Simulation summary

[DFT-r2SCAN] Ga₃NiY₃Si₂ (P31m, #157), neutral Si-on-Ga antisite (SiGa), 27-atom cell, from the pure elements: formation energy = 0.42 eV
[SevenNet-0 (machine-learned potential)] Ti4MoCu3 (P4/mmm), neutral Cu-on-Mo antisite, 32-atom cell, from the pure elements: formation energy = 0.53 eV
[DFT-HSE06] AlGaZnSe₃Te (P1, #1), neutral Zn-on-Ga antisite (ZnGa), 35-atom cell, from the pure elements (remark: doubtful: it includes the strain energy of another functional's geometry): formation energy = 1.15 eV
[OFR2] Nb3N2 (R-3c), neutral Nb vacancy, 40-atom cell, Nb-rich (remark: doubtful: it includes the strain energy of another functional's geometry): formation energy = 2.23 eV
[r2SCAN+SOC] Y2Au2In (P4/mbm), neutral Au vacancy, 30-atom cell, from the pure elements: formation energy = 1.82 eV
[PET-OMat-S (machine-learned potential)] Fe6Co4PdNi (P2/m), neutral Co vacancy (site 2 of 2), 24-atom cell, from the pure elements: formation energy = 1.47 eV
[DFT (LDA)] Ge₉Si₇ (Cm, #8), neutral Si-site vacancy (VSi) (site 1 of 7), 48-atom cell, Si-rich (remark: doubtful: it includes the strain energy of another functional's geometry): formation energy = 2.87 eV
[r2SCAN+SOC] ZrWO4 (I41/amd), neutral Ne interstitial, 24-atom cell, from the pure elements (remark: doubtful: it includes the strain energy of another functional's geometry): formation energy = 3.51 eV